Q: What does r2SCAN give for Nb₂ReOs (space group Fm3̄m)?
A: The heat of formation is -0.3 eV/atom.

Q: What does r²SCAN+rVV10 give for LaCoSb₂ (space group P4/nmm)?
A: The largest local moment is 1.43 Bohr magnetons, the magnetization is 0.00 T, the abs(P(EF)) is 0.00 % and the magnetic energy difference ΔE = E_other − EFM (lowest-energy other order) is -21 meV per magnetic atom.